Computed values

tetragonal diplatinum silicide, Sb on the Pt site, substitution level 1/16; r2SCAN; electronic DOS in a window of about ±0.4 eV centered on the Fermi energy 0.355 states/eV per atom
(110) monoclinic Sc₄GeTe₄ surface (space group C2/m), 7.6 Å thick layer; r2SCAN; theoretical band gap 0.75 eV
tetragonal ordered BeS₀.₅Se₀.₅ (space group I-42d), Br on the S site, substitution level 1/8; r2SCAN; a-axis lattice constant 5.048 angstrom; lattice parameter c 10.08 angstrom; avg. dopant–NN distance (4 neighbors) 2.430 angstrom; atomic volume change ΔΩ/Ω0 1.587 %
Rb2MnBr4 (space group I4/mmm), Ba substituting for Rb, 1 in 8; r2SCAN; substitution energy 0.07 eV
(001) rocksalt neptunium arsenide surface, 14.3 Å thick layer; r2SCAN (remark: doubtful: the cell isn't fully relaxed); electronic DOS in a window of about ±0.2 eV centered on the Fermi energy 0.819 states/eV per atom; electron spin polarization in an energy window around EF 84.73 %; maximum local spin moment 3.659 Bohr magnetons
K2Na2SeTe (space group P4mm); DD-r2SCANH; theoretical band gap 3.72 eV
hexagonal Y₃Pt₂AgIn₃ intermetallic (space group P-62m), (10-10) facet, 20.0 Å thick layer; LDA; theoretical band gap 0.00 eV
orthorhombic perovskite strontium zirconate (space group Pnma), Bi on the Zr site, substitution level 1/8; B3PW91; theoretical largest Eg near the Fermi energy 1.954 eV; theoretical energy gap between occupied and unoccupied states 0.000 eV
(001) marcasite-type ruthenium dinitride surface, 4.0 Å thick layer; PET-OMAD-S (machine-learned potential); surface energy σ 1.92 J/m2
rhombohedral hafnium gold nitride (HfAuN) (space group R-3m); r2SCAN+rVV10+SOC; theoretical band gap 0.00 eV
tetragonal copper chromium sulfide (Cu₂CrS₄) (space group I-42m), two-dimensional crystal, N = 3 layers; rVV10; theoretical Eg (direct) 0.628 eV
TiPtSe3Te (space group P3m1), Rh substituting for Pt, 1 in 4; r2SCAN+D3(BJ); electronic DOS in a window of about ±0.4 eV centered on the Fermi energy 0.473 states/eV per atom
tetragonal ordered Ge₀.₂Si₀.₈ (space group I4₁/a); HSE06; theoretical largest Eg near the Fermi energy 1.110 eV; theoretical energy gap between occupied and unoccupied states 1.110 eV [experiment: Ge0.2Si0.8 (alloy, amorphous): optical gap 1.62 eV (film, hydrogenated (a-Si1-xGex:H), glow discharge)]
NiPt3Ge2 (space group Pmc21); r2SCAN; cell volume per atom 15.0 Å³ per atom
tetragonal titanium vanadium oxide (TiVO₄) (space group I4₁md), (110) facet, 11.4 Å thick layer; PBEsol; E_vac − EF 5.48 eV
Au4In5Sn3 (space group I-42m), Hg substituting for In (site 3 of 3), 10% Hg; r2SCAN; avg. dopant–NN distance (4 neighbors) 2.954 angstrom
rhombohedral Zr₆NO (space group R-3), S on the N site, substitution level 1/4; r2SCAN+SOC; substitution energy 0.87 eV
orthorhombic zirconium tantalum molybdenum germanide (ZrTa₂MoGe₂) (space group Fmm2); r2SCAN; a-axis lattice constant 5.286 angstrom; b lattice parameter 8.836 angstrom; lattice parameter c 8.794 angstrom; mass per unit volume 11.23 g cm⁻³; ⟨dNN⟩ 2.670 angstrom; average distance between Ge and its 10 nearest neighbours 2.679 angstrom
monoclinic TiTa₂Nb₆ intermetallic (space group C2/m), neutral Ta vacancy, 36 atoms per supercell; r2SCAN+SOC; electronic DOS in a window of about ±0.4 eV centered on the Fermi energy 1.326 states/eV per atom
orthorhombic magnesium lead tin selenide (MgPb₂Sn₂Se₅) (space group Imm2), neutral Se vacancy (next to 4 Pb and 2 Sn), 30 atoms per supercell; HSE06; theoretical largest Eg near the Fermi energy 0.655 eV; theoretical energy gap between occupied and unoccupied states 0.655 eV
trigonal GaSF (space group P3m1); HSE06+D3(BJ); theoretical band gap 4.60 eV
tetragonal barium thulium copper oxide (Ba₂TmCu₃O₆) (space group P4/mmm); PBEsol; electronic DOS in a window of about ±0.4 eV centered on the Fermi energy 0.805 states/eV per atom; electron spin polarization in an energy window around EF -51.82 %; maximum local spin moment 1.745 Bohr magnetons
Pt3Ni7 (space group Pmm2); HSE06; net magnetization 0.76 Bohr magnetons per atom
tetragonal hafnium molybdenum silicide (HfMoSi₄) (space group P4/mmm), (110) facet, 6.8 Å thick layer; PBEsol; theoretical band gap 0.00 eV